Computed values

When a lead-on-tin substitution (PbSn) (next to 6 Au) in AuCuSn₂ (P6̄m2) (on 1 of 16 sublattice sites) is calculated with DFT-PBEsol, the substitution energy is 0.37 eV. When a lithium-on-copper substitution (LiCu) in Al₂Cu (P3̄m1) (+2% (0001) biaxial strain ({111} of the parent cubic lattice), 1 out of 9 replaced) is calculated with DFT-PBEsol, the substitution energy is 0.16 eV. When a chlorine-on-nitrogen substitution (ClN) in WC-type niobium mononitride (on 1 of 18 sublattice sites) is calculated with SevenNet-0 (machine-learned potential), the substitution energy is 3.25 eV. When a cesium-on-potassium substitution (CsK) in KNaTiF₆ (F4̄3m) (on 1 of 4 sublattice sites) is calculated with LAK (remark: doubtful: it includes the strain energy of another functional's geometry), the substitution energy is 0.07 eV. We ran PET-OMat-S (machine-learned potential) on a cadmium-on-aluminum substitution (CdAl) in Cu₃Al (P4/mmm) (on 1 of 8 sublattice sites) and found that its substitution energy is 1.06 eV. We ran DFT-PBE on a tungsten-on-zirconium substitution (WZr) in zirconium mononitride (I4/mmm) (1-in-16 doping, with -0.75% equibiaxial strain parallel to (001)) and found that its substitution energy is 3.80 eV. We ran PET-OMat-S (machine-learned potential) on a lead-on-indium substitution (PbIn) (site 3 of 4) in ordered In₀.₈Ga₀.₂Sb (Cm) (on 1 of 12 sublattice sites) and found that its substitution energy is 0.68 eV. We ran DFT-PBEsol on a hafnium-on-zirconium substitution (HfZr) in TiZrCN (R3m) (on 1 of 7 sublattice sites) and found that its substitution energy is -0.22 eV. When a molybdenum-on-silicon substitution (MoSi) (site 2 of 5) in silicon carbide (P3m1) (on 1 of 20 sublattice sites) is calculated with DFT-PBEsol (remark: doubtful), the substitution energy is 4.10 eV. When a selenium-on-chlorine substitution (SeCl) in Na₂HCl (R3̄m) (-0.8% (0001) biaxial strain ({111} of the parent cubic lattice), 1 out of 7 replaced) is calculated with PW91 (remark: doubtful: it includes the strain energy of another functional's geometry), the substitution energy is 3.43 eV. We ran PET-OMat-S (machine-learned potential) on an arsenic-on-carbon substitution (AsC) (next to 4 Si) in ordered Si₀.₅Ge₀.₅C (P4̄m2) (on 1 of 16 sublattice sites) and found that its substitution energy is 2.56 eV. We ran PBE+D3(BJ) on an arsenic-on-sulfur substitution (AsS) in orthorhombic silicon disulfide (Ibam) (on 1 of 24 sublattice sites) and found that its substitution energy is 2.28 eV. We ran DFT-PBE on an iron-on-cobalt substitution (FeCo) in CoNiF₄ (Cmmm) (on 1 of 4 sublattice sites) and found that its substitution energy is -0.68 eV. When a zinc-on-aluminum substitution (ZnAl) (site 2 of 2) in InGa₄Al₂Sb₇ (P1) (on 1 of 4 sublattice sites) is calculated with MACE-MPA-0+D3(BJ) (machine-learned potential), the substitution energy is 0.25 eV. We ran SevenNet-l3i5 (machine-learned potential) on In substituting for Sn in TiSnTe4 (P3m1) (1 in 4) (remark: doubtful: it includes the strain energy of another functional's geometry) and found that its substitution energy is -0.21 eV. When Ge substituting for As in Hf3As2S3 (P-62m) (1 in 6) is calculated with DFT-PBEsol (remark: doubtful: it includes the strain energy of another functional's geometry), the substitution energy is 1.02 eV.